Computed values

When an inhibitor layer of diethyl disulfide (bound by Et2S2 → 2 C2H5S*) on Cu (111), bare (A = 1.48 nm², θ = 0.7 molecules nm⁻²) is calculated with r2SCAN+rVV10, the mean d(S-Cu) of the bonds to the surface is 2.24 Å, the mean Q_Bader of a molecule's largest adsorbed fragment is -0.36 e and the change in the surface-normal dipole moment per cell compared with the uninhibited surface, positive if its positive end is on the vacuum side is 0.54 e Å.